* orthorhombic BaSrMn₂O₅ in Pbam: r2SCAN+U heat of formation -2.57 eV atom⁻¹
* trigonal AlSi₆C₆NH in P3̄m1: HSE06 hybrid DFT computed bandgap 1.50 eV